First-principles data

When a coherent, periodic (001) multilayer of perovskite-phase BaTiO₃ and BaSnO₃ (2 and 2 cation planes in turn, stress-free, space group Amm2, pseudocubic axes a ≤ b) is calculated with DFT-PBEsol (remark: the same calculation in r2SCAN+rVV10 missed its lab check; its symmetry isn't settled), the soft-mode frequency along the a axis is 128 cm⁻¹, the frequency of the soft mode polarized along b is 128 cm⁻¹, the polar soft-mode frequency ωSM along c is 137 cm⁻¹, the proportion of the ionic dielectric response along a arising from the soft phonon is 0.10, the soft-mode fraction of the ionic dielectric tensor component ε_ion,bb is 0.10 and the soft-mode dielectric strength normalised to the sum over all polar phonons (E ∥ c) is 0.26.
We ran r2SCAN+rVV10 on the etch step (*Si)GeH2(OH) + H(g) → *Si• + GeH3(OH)(g) (H• breaking the last Ge-Si back bond, from the Ge side) on (111) surface of silicon with every outermost atom terminated by a single hydrogen atom (in-plane cell area of 1.15 nm²) (remark: its k-points omit Γ, so the gap may be too wide) and found that its highest occupied level of the slab relative to the vacuum level before reaction is -5.33 eV, its energy of the lowest unoccupied state of the initial slab, referenced to vacuum is -3.90 eV and its vacuum-referenced energy of the slab's highest occupied state after reaction and desorption of any volatile product is -5.06 eV.
We ran DFT-HSE06 on C interstitial near the amorphous HfO₂/amorphous InGaZn₄O₇ interface (d = 0.4 Å into a-HfO₂ (interface 2), coordination 3 O for charge +4 and 2 O + 1 Zn for charge +2) (remark: one site in one model; a metastable level; not converged with the cell's size; this method missed its lab check; includes rebonding) and found that its vertical transition level relative to the a-InGaZn₄O₇ valence band maximum, q = +2 → +3 is 0.20 eV, its Franck-Condon relaxation energy in charge state +3 after the vertical transition from +2 is 1.90 eV and its total mass-weighted displacement, +3/+2 is 11.5 amu^½ Å.
When a Sn atom (in C6H18N3Sn; bonded to 3 N, and to N of the surface) of the adsorbed product of the step N-H* + Sn(NMe2)4 → N-Sn(NMe2)3* + HNMe2 on (101) surface of α-cristobalite SiO₂ with NH₂ at a coverage of 4.9 nm⁻² (adsorbed at an areal density of 0.61/nm²) is calculated with PBEsol ΔSCF on r2SCAN+rVV10 geometries (remark: not checked against measurements; one of several forms of this termination; the surface is metastable, as it has a lower form; the product may have lower forms), the ΔEB(Sn 3d5/2) relative to Sn bonded to 4 N in gas-phase TDMASn is -0.77 eV.
When BH₂ on the (211) surface of iridium precovered with 12.8 fluorine atoms per nm² (A = 1.09 nm²) is calculated with rev-vdW-DF2 (remark: a bond is so stretched that an adsorbate may be little more than its pieces; the layer rearranges into a higher form than its reference, and a lower one may exist), the nearest-neighbour B_ads–Ir_surf distance is 2.11 Å, the nearest-neighbour H_ads–Ir_surf distance is 1.66 Å and the adsorbate B–H bond length is 1.20 Å.
We ran r2SCAN+rVV10 on bare ZrO₂(001) (monoclinic, rearranged, 11.2 HCl adsorbed per nm²) (cell area 1.07 nm²) (remark: a rebuilt layer, which a real surface needn't reach; from a provisional projection) and found that its avg. ICOHP(Zr–O) before modification (intact back bonds, lifted surface Zr bound to 5 added Cl) is -7.00 eV and its average ICOHP of the intact Zr–O back bonds after modification for a lifted surface Zr atom bonded to 5 added Cl is -2.73 eV.
When the Li_Zn-V_O associate in wurtzite ZnO (charge 0, spin 1/2, about Cs symmetry, nucleus: Zn with 3 O at 1.94 to 1.95 Å, with the most spin, mean of 2 alike) is calculated with DFT-HSE06 (remark: this charge is never the stable one; the isotropic part lacks core polarization), the ⁶⁷Zn HFC tensor eigenvalue of least magnitude is 113 MHz, the principal component of A(⁶⁷Zn) with the second-largest absolute value is 114 MHz and the ⁶⁷Zn principal hyperfine coupling constant (largest in magnitude) is 134 MHz.
We ran HSE06 on r2SCAN geometries on an In atom (neighbours O at 2.08, 2.11, 2.15, 2.17 and 2.20 Å; nearest metal Zn at 3.12 Å; 2.37 Å from the defect) at an O vacancy with one H 3.1 Å away (charge 0; as H on metal; the missing O was bonded to 1 In, 1 Ga and 2 Zn; the metals nearest to the vacant site are Zn at 1.9 Å, In at 2.2 Å, In at 2.4 Å, Ga at 2.7 Å and Ga at 3.4 Å) in amorphous In-Ga-Zn-O (In:Ga:Zn = 4:2:3) (remark: not checked against measurements; a learned potential made the glass; it may ionize in a larger cell; this method's Ga and In couplings were 30 to 70% too small in two measured radicals; the isotropic part lacks core polarization; this form is never the stable one in HSE06) and found that its isotropic hyperfine constant A_iso of ¹¹⁵In is 171 MHz, its principal hyperfine parameter Aii of ¹¹⁵In (smallest in magnitude) is 167 MHz, its second-strongest principal hyperfine coupling to the indium-115 nucleus is 168 MHz and its A_max(¹¹⁵In) (hyperfine principal value of largest magnitude) is 177 MHz.